We ran transition-state theory on r²SCAN+rVV10 on the reaction O-H* + Mo(NtBu)2(NMe2)2 → O-Mo(NtBu)2(NMe2)* + HNMe2 (Mo(NtBu)2(NMe2)2 = bis(tert-butylimido)bis(dimethylamido)molybdenum) on amorphous HfO2 with 6.7 OH per nm² (2.39 nm² cell, gas at 10 Pa) (remark: this method missed its lab check on sticking probabilities; one patch of a glass that a learned potential made) and found that its log10 of the net rate per site in s⁻¹, ignoring competing reactions (150 °C) is 4.2, its log10 of the net rate per site in s⁻¹, ignoring competing reactions (250 °C) is 4.1, its log10 of the net rate per site in s⁻¹, ignoring competing reactions (350 °C) is 4.0 and its log10 of the net rate per site in s⁻¹, ignoring competing reactions (450 °C) is 3.4.